HSE06 gives a substitutional iron impurity at the silicon site in 4H-silicon carbide (4H polytype, charge -2, spin 2, on the hexagonal site of Si, about Cs symmetry, nucleus: Si with 4 C at 1.81 to 1.91 Å, 3.08 Å from the atom with the most spin) (remark: sensitive to the k-mesh) a spin-up minus spin-down electron count in the atom's Voronoi cell of 0.014 electrons, a net s-electron spin within the atom's projector augmented-wave sphere of 0.002 electrons, a site-projected net spin of p character (PAW sphere) of 0.004 electrons and a d-orbital spin population in the atom's PAW sphere of 0.002 electrons.

DD-PBE0 on HSE06 geometries gives a vacancy of Si next to interstitial H in diamond cubic Si (Fd-3m) (charge 0, spin 1/2, about Cs symmetry, nucleus: Si with 4 Si at 2.34 to 2.38 Å, 5.95 Å from the atom with the most spin, mean of 2 alike) a spin-up minus spin-down electron count in the atom's Voronoi cell of 0.022 electrons.